Calculated properties

compound, space group, theory, result
Mn3Fe2O8, "Pmn21, No. 31", HSE06, largest sphere-integrated Fe moment magnitude 3.88 Bohr magnetons; largest sphere-integrated Mn moment magnitude 3.26 Bohr magnetons; largest sphere-integrated O moment magnitude 0.20 Bohr magnetons
C10H16CaCuO10, "P-1, No. 2", HSE06, largest sphere-integrated Cu moment magnitude 0.74 Bohr magnetons
MgFe2Mo2O8Cl2, "C2/m, No. 12", HSE06, largest sphere-integrated Fe moment magnitude 3.40 Bohr magnetons
Na2CuP4O12, "C2/c, No. 15", HSE06, largest sphere-integrated Cu moment magnitude 0.80 Bohr magnetons